DFT results

## clinocervantite (SbO$_{2}$), (001) surface, film thickness 11.7 Å
PBEsol results
film thickness (nucleus to nucleus): 10.91 angstrom

## alpha-quartz GeO2 [P3221], (0001) surface, 11.4 Å film
PBEsol results
film thickness (nucleus to nucleus): 8.826 angstrom

## monoclinic NaOH [P21/m], (010) surface, 8.4 Å film
r²SCAN results
film thickness (nucleus to nucleus): 7.821 angstrom
smallest interatomic separation: 0.964 angstrom

## body-centered cubic K(001), film thickness 10.4 Å
r²SCAN results
film thickness (nucleus to nucleus): 8.142 angstrom

## NbAs(100) [I4$_{1}$md, #109], film thickness 3.4 Å
PBEsol results
remark: doubtful: the cells may differ in a second way, such as a distortion that only some of them made, so their differences needn't come from the stated change
film thickness (nucleus to nucleus): 4.929 angstrom

## CoCuAl [F-43m], (110) surface, 9.7 Å film
PBEsol results
remark: doubtful
film thickness (nucleus to nucleus): 8.569 angstrom

## ordered Hf$_{0.5}$Ti$_{0.5}$H$_{2}$(11$\bar{2}$0) [R$\bar{3}$m, #166], film thickness 9.9 Å
PBE results
film thickness (nucleus to nucleus): 8.454 angstrom
smallest interatomic separation: 1.814 angstrom

## MgZnHF3 [Cmcm], (110) surface, 9.0 Å film
PBEsol results
film thickness (nucleus to nucleus): 7.601 angstrom
smallest interatomic separation: 1.525 angstrom

## Rb$_{4}$HCl$_{3}$(110) [P4/mmm, #123], film thickness 6.5 Å
PBEsol results
film thickness (nucleus to nucleus): 3.279 angstrom
smallest interatomic separation: 2.830 angstrom

## InCuBaH$_{6}$(110) [F$\bar{4}$3m, #216], film thickness 10.8 Å
PBEsol results
film thickness (nucleus to nucleus): 10.30 angstrom
smallest interatomic separation: 1.557 angstrom

## Li3Cl2I [I4/mmm], (110) surface, 11.0 Å film
r²SCAN results
film thickness (nucleus to nucleus): 9.218 angstrom

## CaRb$_{2}$H$_{4}$(001) [I4/mmm, #139], film thickness 21.9 Å
PBEsol results
film thickness (nucleus to nucleus): 19.18 angstrom
smallest interatomic separation: 2.220 angstrom

## LaAlH6 [R-3m], (11-20) surface, 12.9 Å film
PBEsol results
film thickness (nucleus to nucleus): 11.98 angstrom
smallest interatomic separation: 1.704 angstrom

## CoAg [P-6m2], (11-20) surface, 5.4 Å film
PBE results
film thickness (nucleus to nucleus): 4.387 angstrom

## laurionite-type HPbOBr(100), film thickness 3.6 Å
r²SCAN results
film thickness (nucleus to nucleus): 4.560 angstrom
smallest interatomic separation: 0.969 angstrom

## MgSr$_{2}$H$_{6}$(10$\bar{1}$0) [P$\bar{3}$m1, #164], film thickness 9.4 Å
PBEsol results
film thickness (nucleus to nucleus): 8.062 angstrom
smallest interatomic separation: 1.883 angstrom